Computed values

crystal, theory, inverse range of the screening [Å⁻¹]
gamma-In2Se3, a fit to the RPA's screening (on r²SCAN's bands), 1.17